crystal & space group & method & density of states within about 0.4 eV of the Fermi energy [states/eV per atom] \\
\hline
Zr₅NbC₆ & C2/m, No. 12 & r2SCAN meta-GGA & 0.197 \\